rev-vdW-DF2 run on bare m-HfO2(-111) surface, ordered monolayer of the alcohol C12H26O (R-OH → RO* + H*, R = dodecyl, H* on a surface anion), grafting density 2.29 molecules/nm², 1 per simulation cell finished: number of gauche bonds in the tails = 0 per cell, mean number of bonds to the surface = 1 per molecule, bond length from the molecule's O to the surface's Hf = 2.02 Å
rev-vdW-DF2 run on hydrogen-terminated silicon (111) surface with a single hydrogen atom on every outermost silicon atom, ordered monolayer of the alkene C14H28 (Si-H* + R-CH=CH2 → Si-CH2CH2R*, R = dodecyl), grafting density 5.21 molecules/nm², 2 per simulation cell finished: number of gauche bonds in the tails = 0 per cell, mean number of bonds to the surface = 1 per molecule, mean bond length from the molecule's C to the surface's Si = 1.93 Å
rev-vdW-DF2 run on pristine (110) facet of Mo, ordered monolayer of the carboxylic acid C9H18O2 (R-COOH → RCOO* + ½ H2, R = octyl), grafting density 3.58 molecules/nm², 1 per simulation cell (remark: a carboxylate has bent over, and binds through its carbon too) finished: number of gauche bonds in the tails = 0 per cell, mean number of bonds to the surface = 6 per molecule, mean bond length from the molecule's O to the surface's Mo = 2.17 Å, mean bond length from the molecule's C to the surface's Mo = 2.40 Å
rev-vdW-DF2 run on bare rutile TiO2(110), ordered monolayer of the phosphonic acid C12H27O3P (R-PO(OH)2 → RPO3H* + H*, R = dodecyl, H* on a surface anion), 3.49 molecules per nm², 2 per cell (remark: sensitive to the slab's thickness; protons moved, so the layer isn't quite the equation's product) finished: number of gauche bonds in the tails = 0 per cell, mean number of bonds to the surface = 1.5 per molecule, mean bond length from the molecule's O to the surface's Ti = 2.09 Å
rev-vdW-DF2 run on pristine (110) facet of W, ordered monolayer of the thiol C8H18S (R-SH → RS* + ½ H2, R = octyl), grafting density 4.04 molecules/nm², 2 per simulation cell finished: number of gauche bonds in the tails = 0 per cell, mean number of bonds to the surface = 3.5 per molecule, mean bond length from the molecule's S to the surface's W = 2.59 Å
rev-vdW-DF2 run on pristine (100) facet of Cu, ordered monolayer of the phosphonic acid C12H27O3P (R-PO(OH)2 → RPO3* + H2, R = dodecyl), grafting density 5.26 molecules/nm², 2 per simulation cell finished: number of gauche bonds in the tails = 0 per cell, mean number of bonds to the surface = 4.5 per molecule, mean bond length from the molecule's O to the surface's Cu = 2.02 Å
rev-vdW-DF2 run on α-quartz SiO2(0001) slab with a geminal hydroxyl coverage of 9.7 OH/nm², ordered monolayer of the aminosilane C15H35NSi (O-H* + R-SiMe2(NMe2) → O-SiMe2R* + HNMe2, R = undecyl), grafting density 1.95 molecules/nm², 2 per simulation cell finished: number of gauche bonds in the tails = 0 per cell, mean number of bonds to the surface = 1 per molecule, mean bond length from the molecule's Si to the surface's O = 1.71 Å
rev-vdW-DF2 run on bare Ru(0001), ordered monolayer of the thiol C11H24S (R-SH → RS* + ½ H2, R = undecyl), 5.29 molecules per nm², 1 per cell finished: number of gauche bonds in the tails = 0 per cell, mean number of bonds to the surface = 3 per molecule, mean bond length from the molecule's S to the surface's Ru = 2.34 Å
rev-vdW-DF2 run on bare Co(0001), ordered monolayer of the carboxylic acid C5H10O2 (R-COOH → RCOO* + ½ H2, R = butyl), 3.81 molecules per nm², 1 per cell finished: number of gauche bonds in the tails = 0 per cell, mean number of bonds to the surface = 2 per molecule, mean bond length from the molecule's O to the surface's Co = 1.97 Å
rev-vdW-DF2 run on α-Al2O3(0001) (hydroxylated, 15.3 μ-OH/nm²), ordered monolayer of the aminosilane C15H35NSi (O-H* + R-SiMe2(NMe2) → O-SiMe2R* + HNMe2, R = undecyl), grafting density 2.56 molecules/nm², 2 per simulation cell finished: number of gauche bonds in the tails = 0 per cell, mean number of bonds to the surface = 1 per molecule, mean bond length from the molecule's Si to the surface's O = 1.67 Å
rev-vdW-DF2 run on clean Cu2O(111) surface, ordered monolayer of the sulfonic acid C18H38O3S (R-SO3H → RSO3* + H*, R = octadecyl, H* on a surface anion), grafting density 3.23 molecules/nm², 1 per simulation cell (remark: a non-stoichiometric surface may be more stable; includes a rearrangement of the surface) finished: number of gauche bonds in the tails = 0 per cell, mean number of bonds to the surface = 1 per molecule, bond length from the molecule's O to the surface's Cu = 1.86 Å
rev-vdW-DF2 run on clean TiN(100) surface, ordered monolayer of the phosphonic acid C10H6F17O3P (R-PO(OH)2 → RPO3H* + ½ H2, R = 1H,1H,2H,2H-perfluorodecyl), grafting density 3.74 molecules/nm², 2 per simulation cell finished: number of gauche bonds in the tails = 2 per cell, mean number of bonds to the surface = 2.5 per molecule, mean bond length from the molecule's O to the surface's Ti = 2.23 Å